At the DFT-PBEsol level, ZnSiO$_3$ (space group #155) (biaxially strained by +2% in the (0001) plane, cell otherwise fixed) shows a strain energy of 11.73 meV per atom and an average in-plane stress (tensile positive) of 10.62 GPa.
According to SevenNet-l3i5 (machine-learned potential), intermetallic MnFeNi$_2$ (space group #47) (sheared by +2.25% between the [001] and [010] axes) has a strain energy of 2.153 meV per atom and a σ$_{shear}$ of 2.724 GPa.